| crystal | case | theory | remark | share of the conduction band edge on Ce [%] | spin splitting of the conduction band edge (minority minus majority) [eV] |
|---|---|---|---|---|---|
| Ce-substituted ZnO (P63mc, Zn-site dopant fraction 2.78%, dopant concentration 1.2×10²¹ cm⁻³) | neutral dopant superlattice, lattice fixed at the undoped r2SCAN value, Cs site, without SOC | r²SCAN | not checked against measurements; another form is close in energy, and other methods may prefer it | 1.7 | 0.010 |